DFT results

Calculations on Mg4TeSe2S (No. 115) (600 K) with r²SCAN+rVV10 yield a wavenumber below which modes carry 50% of the heat in a polycrystal with 100 nm grains of 59 cm-1 and a wavenumber below which modes carry 90% of the heat in a polycrystal with 100 nm grains of 126 cm-1.
With r²SCAN, we obtain for CuCrSe2 (copper chromium diselenide) (No. 160) (300 K) a wavenumber below which modes carry 50% of the heat in a polycrystal with 100 nm grains of 50 cm-1 and a wavenumber below which modes carry 90% of the heat in a polycrystal with 100 nm grains of 139 cm-1.
Calculations on Cr2UO6 (P-31m) (at 300 K) with r²SCAN+U yield a wavenumber below which modes carry 50% of the heat in a polycrystal with 100 nm grains of 110 cm-1 and a wavenumber below which modes carry 90% of the heat in a polycrystal with 100 nm grains of 298 cm-1.
Calculations on CuGaTeS (No. 9) (600 K) with r²SCAN yield a wavenumber below which modes carry 50% of the heat in a polycrystal with 100 nm grains of 45 cm-1 and a wavenumber below which modes carry 90% of the heat in a polycrystal with 100 nm grains of 87 cm-1.
With r²SCAN+rVV10, we obtain for ordered Hf0.5Zr0.5S3 (No. 6) (300 K) a wavenumber below which modes carry 50% of the heat in a polycrystal with 100 nm grains of 76 cm-1 and a wavenumber below which modes carry 90% of the heat in a polycrystal with 100 nm grains of 173 cm-1.
Calculations on MnZr(BO3)2 (No. 148) (300 K) with r²SCAN+U yield a wavenumber below which modes carry 50% of the heat in a polycrystal with 100 nm grains of 106 cm-1 and a wavenumber below which modes carry 90% of the heat in a polycrystal with 100 nm grains of 236 cm-1.
Calculations on Na3Sr2TaO6 (C2/m) (at 300 K) with r²SCAN yield a wavenumber below which modes carry 50% of the heat in a polycrystal with 100 nm grains of 63 cm-1 and a wavenumber below which modes carry 90% of the heat in a polycrystal with 100 nm grains of 181 cm-1.
Calculations on Ca2RhSbO6 (No. 14) (300 K) with r²SCAN yield a wavenumber below which modes carry 50% of the heat in a polycrystal with 100 nm grains of 96 cm-1 and a wavenumber below which modes carry 90% of the heat in a polycrystal with 100 nm grains of 296 cm-1.
With r²SCAN, we obtain for Ce3FeInS7 (No. 173) (300 K) a wavenumber below which modes carry 50% of the heat in a polycrystal with 100 nm grains of 35 cm-1 and a wavenumber below which modes carry 90% of the heat in a polycrystal with 100 nm grains of 106 cm-1.
Calculations on Ba2CoSbO6 (No. 139) (300 K) with r²SCAN+U yield a wavenumber below which modes carry 50% of the heat in a polycrystal with 100 nm grains of 99 cm-1 and a wavenumber below which modes carry 90% of the heat in a polycrystal with 100 nm grains of 296 cm-1.
With r²SCAN+rVV10, we obtain for Na2SrMgBi2 (Pmc21) (at 300 K) a wavenumber below which modes carry 50% of the heat in a polycrystal with 100 nm grains of 33 cm-1 and a wavenumber below which modes carry 90% of the heat in a polycrystal with 100 nm grains of 102 cm-1.
With r²SCAN, we obtain for Y2Zr2O7 (yttrium zirconate) (No. 12) (300 K) a wavenumber below which modes carry 50% of the heat in a polycrystal with 100 nm grains of 66 cm-1 and a wavenumber below which modes carry 90% of the heat in a polycrystal with 100 nm grains of 345 cm-1.